First-principles data

ωB97M-V with measured sublimation enthalpies and rev-vdW-DF2's formation energy of the solid run on the reaction Ti(CH3)2Cp2(g) + 2 SiHCl3(g) + 18 H2(g) → TiSi2(s) + 12 CH4(g) + 6 HCl(g) (remark: this method missed its lab check) finished: reaction enthalpy at 298 K = -7.97 eV
ωB97M(2) with measured sublimation enthalpies and rev-vdW-DF2's formation energy of the solid run on deposition of MoSi2(s) from Mo(PF3)6(g) and 4 Si2Cl6(g), releasing 6 SiCl4(g) and 6 PF3(g) (remark: the same calculation in ωB97M-V missed its lab check) finished: reaction enthalpy at 298 K = 0.68 eV
CCSD(T) with measured sublimation enthalpies run on reaction Ni(acac)2(g) + SiH(CH3)3(g) → Ni(s) + SiH3OC(CH3)(CHC(CH3)(O))(g) + 7/2 C2H4(g) + CO2(g), acac: acetylacetonate finished: reaction enthalpy at 298 K = 3.22 eV
ωB97M(2) with measured sublimation enthalpies run on the reaction 2 Zn(C2H5)2(g) + WO2Cl2(g) → W(s) + 2 Zn(C2H5)Cl(g) + C2H4(g) + 2 CO(g) + 3 H2(g) (remark: the same calculation in ωB97M-V missed its lab check) finished: reaction enthalpy at 298 K = 2.51 eV
ωB97M(2) with measured sublimation enthalpies run on the reaction Co(Me-amd)2(g) + 4 O2(g) → Co(s) + 4 CO2(g) + 4 HCN(g) + 7 H2(g), Me-amd: N,N'-dimethylacetamidinate (remark: the same calculation in ωB97M-V missed its lab check) finished: reaction enthalpy at 298 K = -11.77 eV